Simulation summary

When the (111) surface of Zn3Mo (Pm-3m, cubic) (film thickness 8.8 Å) is calculated with HSE06, the DOS near EF (about ±0.2 eV) is 0.428 states/eV per atom.